Simulation summary

Task: estimate the DD-PBE0 on HSE06 geometries result for a La-on-Zr substitution (La_Zr) in ordered Hf0.5Zr0.5O2 [Pc] (polar orthorhombic phase, Hf and Zr in alternate (001) planes, charge +1, spin 1, about C1 symmetry, nucleus: Zr with 7 O at 2.02 to 2.28 Å, 7.23 Å from the atom with the most spin) (remark: a lower, rearranged state exists; the defect's images may have set the spin's place; the isotropic part is numerically unsure by about 3 MHz; the isotropic part lacks core polarization).
Answer: isotropic component of the ⁹¹Zr hyperfine tensor 7.43 MHz

Q: What does DD-PBE0 on HSE06 geometries give for the Zr–Zr complex (Zr_Hf–Zr_Hf) in monoclinic HfO2 (charge -1, spin 1/2, about C1 symmetry, nucleus: Zr with 7 O at 2.09 to 2.30 Å, part of the defect and with the most spin) (remark: hardly checked against measurements for such a metal; much of the isotropic part may be the PAW potential's error; the isotropic part is numerically unsure by about 3 MHz; the orbital term is left out, and may be large; the isotropic part lacks core polarization)?
A: The isotropic component of the ⁹¹Zr hyperfine tensor is 61.3 MHz.

Task: estimate the r2SCAN on HSE06 geometries result for the Zr–H complex (Zr_La–H_i) in hexagonal La2O3 [P-3m1] (charge +1, spin 1/2, about C1 symmetry, nucleus: Zr with 5 O at 2.05 to 2.22 Å and 1 H at 2.42 Å, part of the defect, 2.42 Å from the atom with the most spin) (remark: hardly checked against measurements for such a metal; this charge is never the stable one; much of the isotropic part may be the PAW potential's error; the isotropic part is numerically unsure by about 3 MHz; the orbital term is left out, and may be large; the isotropic part lacks core polarization; in a test radical the isotropic part was over 25% off the all-electron value).
Answer: isotropic component of the ⁹¹Zr hyperfine tensor -178 MHz

Q: What does r2SCAN on HSE06 geometries give for the F–F complex (F_O–F_i) in m-ZrO2 (charge -1, spin 1/2, on the O site with 3 Zr at a mean 2.09 Å, about C1 symmetry, nucleus: Zr with 7 O at 2.07 to 2.32 Å, 3.37 Å from the atom with the most spin) (remark: hardly checked against measurements for such a metal; much of the isotropic part may be the PAW potential's error; the isotropic part is numerically unsure by about 3 MHz; the orbital term is left out, and may be large; the isotropic part lacks core polarization; in a test radical the isotropic part was over 25% off the all-electron value)?
A: The isotropic component of the ⁹¹Zr hyperfine tensor is 17.4 MHz.

Q: What does PBEsol on HSE06 geometries give for the P–vacancy complex (P_Si–v_O) in zircon (ZrSiO4) (charge 0, spin 1/2, about Cs symmetry, nucleus: Zr with 7 O at 2.12 to 2.28 Å, 3.67 Å from the atom with the most spin) (remark: hardly checked against measurements for such a metal; much of the isotropic part may be the PAW potential's error; the isotropic part is numerically unsure by about 3 MHz; the orbital term is left out, and may be large; the isotropic part lacks core polarization)?
A: The isotropic component of the ⁹¹Zr hyperfine tensor is -0.86 MHz.

Q: What does r2SCAN on HSE06 geometries give for Mg on Al's site next to Zr on Al's site in wurtzite AlN [P63mc] (charge -1, spin 1/2, about Cs symmetry, nucleus: Zr with 5 N at 1.99 to 2.73 Å, part of the defect and with the most spin) (remark: hardly checked against measurements for such a metal; much of the isotropic part may be the PAW potential's error; the isotropic part is numerically unsure by about 3 MHz; the orbital term is left out, and may be large; the isotropic part lacks core polarization; in a test radical the isotropic part was over 25% off the all-electron value)?
A: The isotropic component of the ⁹¹Zr hyperfine tensor is 79.5 MHz.

Task: estimate the HSE06 result for Ga on Al's site next to Zr on Al's site in alpha-Al2O3 [R-3c] (charge 0, spin 1/2, about C1 symmetry, nucleus: Zr with 6 O at 2.00 to 2.19 Å, part of the defect and with the most spin) (remark: hardly checked against measurements for such a metal; this charge is never the stable one; much of the isotropic part may be the PAW potential's error; the isotropic part is numerically unsure by about 3 MHz; the orbital term is left out, and may be large; the isotropic part lacks core polarization).
Answer: isotropic component of the ⁹¹Zr hyperfine tensor 133 MHz

Q: What does HSE06 give for a substitutional Zr dopant (Zr_C) in cubic diamond (C) (charge +1, spin 1/2, about Cs symmetry, nucleus: Zr with 12 C at 1.90 to 2.65 Å, part of the defect, 1.9 Å from the atom with the most spin) (remark: the isotropic part is numerically unsure by about 3 MHz; the isotropic part lacks core polarization)?
A: The isotropic component of the ⁹¹Zr hyperfine tensor is 28.1 MHz.